First-principles data

When CsHgBr3 (Pm-3m) is measured, a = 5.77 Å (perovskite). At the DFT (PBEsol) level, CsHgBr3 [Pm-3m] shows a lattice constant a of 5.546 Å, a mass density of 5.579 g/cc, an avg. NN distance rNN of 3.003 Å and a mean nearest-neighbour (NN) distance of mercury for a coordination number of 6 of 2.773 Å. According to DFT (r2SCAN), a tin atom occupying a silicon lattice site (SnSi) in ditantalum silicide [No. 140] (25% Sn) has a lattice constant a of 6.242 Å, a c lattice constant of 5.190 Å, a ⟨dNN⟩ (dopant site, 10-fold coordination) of 2.743 Å and a ΔV_atom/V_atom of 5.275 %. According to DFT (PBEsol), Bi substituting for Se in a sheet of NbSSe (1 in 12) has a lattice constant a of 3.337 Å, a vertical height h between the lowest and highest atoms of 3.894 Å, a ⟨dNN⟩ (dopant site, 3-fold coordination) of 3.051 Å and a relative change in area per atom of -1.194 %. According to DFT (PBEsol), Hf2CO [No. 166] has a lattice constant a of 3.223 Å and a c lattice constant of 15.85 Å.